Calculated properties

crystal & case & theory & remark & log₁₀ of the first-order rate constant for reaction from the adsorbed state, in s⁻¹, at 400 °C & log₁₀ of the first-order rate constant for reaction from the adsorbed state, in s⁻¹, at 600 °C & log₁₀ of the first-order rate constant for reaction from the adsorbed state, in s⁻¹, at 800 °C & log₁₀ of the first-order rate constant for reaction from the adsorbed state, in s⁻¹, at 1000 °C \\
\hline
Cl-terminated Si(001)-(2×1) with rebonded SB steps & reaction SiH2(g) + Cl* → SiH2Cl* (insertion in a surface bond) at a surface Si atom that is rebonded to a step, surface cell area 4.73 nm² & transition-state theory on r²SCAN+rVV10 & not checked against measurements; a higher saddle may lie on the way & 4.1 & 6.2 & 7.5 & 8.4 \\